Calculated properties

Q: What does LAK on r2SCAN geometries give for an O atom (bonded to 1 In, 2 Ga and 1 Zn; 2.75 Å from the defect) at interstitial H (charge -1; as H on metal; nearest metals Ga at 1.6 Å, Ga at 2.6 Å, In at 2.7 Å, Zn at 2.9 Å and Ga at 3.0 Å) in amorphous-phase InGaZnO4 (remark: such values missed their lab check; a learned potential made the glass; usually not the lowest form at this charge)?
A: The quadrupole coupling C_Q of ¹⁷O is 2.18 MHz.